Calculated properties

## hydroxylated α-cristobalite SiO2(101) (single silanols, 4.9 OH/nm²), band of the Hf-N stretch of N bonded to two C and Hf (mixed with the rock of CH3 bonded to N; one mode per cell) at the reacting site after the step O-H* + HfCp(NMe2)3 → O-Hf(C5H5)(NMe2)2* + HNMe2, 1.6 nm² cell
rev-vdW-DF2 results
remark: not checked against measurements; the product may have lower forms
absolute IR intensity A per cell (E-field perpendicular to the surface): 0.2 km/mol

## a-InGaZnO4 at a low density of 4.75 g/cm³, O atom (bonded to 4 Zn; 2.70 Å from the defect) at an O vacancy holding one H (charge +1; as H on metal; the missing O was bonded to 2 In and 1 Zn; nearest metals In at 2.1 Å, Zn at 2.5 Å, In at 2.6 Å, Zn at 2.9 Å and Zn at 3.7 Å)
LAK on r2SCAN geometries results
remark: such values missed their lab check; a learned potential made the glass
C_Q (e²qQ/h) of ¹⁷O: 2.24 MHz